{"formula": "CuRhS2", "sg": "R-3m, No. 166", "xc": "HISS", "calculated smallest valence-to-conduction band gap at the same k-point [eV]": 2.931}